First-principles data

Within r²SCAN+rVV10, the etch step (*N)2(*NH)SiH + HF(g) + H2O(g) → (*N)(*NH)SiHF + *NH + H2O(g) (HF breaking the Si-N back bond (to *N), with H2O as the proton's relay) on β-Si₃N₄(0001) with 6.0 Si-H and 6.0 NH per nm² (1.50 nm² surface cell) is found to have a r(Si–F) (newly formed bond, product) of 1.61 Å and a r(N–H) (newly formed bond, product) of 1.01 Å. Within r²SCAN+rVV10, the etch step F(g) → F (on the site's neighbour Si), with the surface's Si-Si (the named bond) parted (the first reaction of F• near the Si-Si chain bond of (*Si)(*SiH)SiF2; once the site has reacted with 1 HF) on slab of Si(110) whose top-layer atoms are each capped with one H (1.25 nm² surface cell) is found to have a r(Si–F) (newly formed bond, product) of 1.64 Å. Within r²SCAN+rVV10, the etch step (*O)3Si(OCH3) + HF(g) + H2O(g) → (*O)3SiF + CH3OH(g) + H2O(g) (HF replacing OCH3, with H2O as the proton's relay) on α-cristobalite SiO₂(101) with a surface OCH₃ density of 4.9 nm⁻² (1.63 nm² surface cell) is found to have a r(Si–F) (newly formed bond, product) of 1.58 Å. Within r²SCAN+rVV10, the etch step (*N)(*O)2Si(NH2) + HF(g) → (*N)(*O)2SiF + NH3(g) (HF replacing NH2) on amorphous Si₂N₂O surface with 1.7 NH₂/nm², 3.4 OH/nm² and 3.4 NH/nm² (at the Si atom initially bonded to two O (1.63, 1.64 Å) and two N (1.71, 1.72 Å), 1.71 Å bond cleaved, 1.18 nm² surface cell) (remark: its edge-sharing tetrahedra may be unusually reactive; one patch of a glass that a learned potential made; one site of one small amorphous model; the surface is metastable, as it has a lower form) is found to have a r(Si–F) (newly formed bond, product) of 1.59 Å.